Calculated properties

## ordered In₀.₅Ga₀.₅F₃ [No. 148]
Boltzmann equation in the hybrid HSE06 results
remark: relaxed again to a volume 9% larger than its try's
κ_C/(κ_P + κ_C) at 300 K (phonon BTE, HSE06): 9.03 %
max-to-min anisotropy ratio of the phonon thermal conductivity at 300 K from HSE06 BTE calculations: 1.37
lowest principal lattice thermal conductivity (LTC) at 300 K from an HSE06 phonon BTE calculation: 3.56 W m⁻¹ K⁻¹
HSE06 average phonon linewidth-to-frequency ratio at 300 K: 3.5 %
HSE06 lattice thermal conductivity κ_lat at 300 K, averaged over x, y and z: 4 W m⁻¹ K⁻¹